First-principles data

CaZnGe (P63/mmc) was studied in GAM (remark: doubtful: it relaxed to a cell whose proportions differ from the given one's by over 8%), where its density of states within about 0.2 eV of the Fermi level equals 0.231 states/eV per atom.